compound	space group	system	functional	remark	surface energy [J/m2]
CuAu₂	Pnma, no. 62	(010) face, 8.0 Å film	SevenNet-l3i5 (machine-learned potential)	-	1.01
SnNi₆Se₂	I4mm, no. 107	(100) face, 5.5 Å film	DFT (r2SCAN)	-	1.28
TaNb2VC2	P3m1	(11-20) surface, 7.7 Å film	DFT (r2SCAN)	-	3.28
In₂Ag₃Ca₂	C2/m, no. 12	(001) face, 6.5 Å film	DFT (PBEsol)	-	0.94
Al₄NP₃	R3m, no. 160	(11-20) face, 7.4 Å film	MACE-MPA-0+D3(BJ) (machine-learned potential)	-	0.83
SrCuGe	P-6m2	(11-20) surface, 6.2 Å film	DFT (PBEsol)	-	1.02
Co₆NbTi₅	Immm, no. 71	(001) face, 11.7 Å film	MACE-MPA-0 (machine-learned potential)	-	2.03
AlZn₇	I4/mmm, no. 139	(100) face, 9.7 Å film	r2SCAN+D3(BJ)	-	1.35
PdNa₂H₆	Fm-3m, no. 225	(111) face, 12.5 Å film	r2SCAN-L	doubtful: it includes the strain energy of another functional's geometry	0.22
indium(I) selenide (In₂Se)	Cmcm, no. 63	(001) face, 15.0 Å film	DFT (r2SCAN)	-	0.20
Al₅RhRu₄	P4/m, no. 83	(101) face, 10.8 Å film	DFT (PBEsol)	-	2.90
Cd2SPo	I-42d	(110) surface, 8.9 Å film	HSEsol	doubtful: it includes the strain energy of another functional's geometry	0.30
Zn₂Hg₃Te₅	I-4m2, no. 119	(100) face, 4.5 Å film	DFT (PBEsol)	-	0.19
AgAu	Pmma, no. 51	(001) face, 20.0 Å film	EAM (force field)	-	1.19
Hg₂CdTe₃	Cc, no. 9	(010) face, 20.7 Å film	DFT (PBEsol)	-	0.23
perovskite calcium metaplumbate	-	(100) face, 11.8 Å film	DFT (r2SCAN)	-	1.12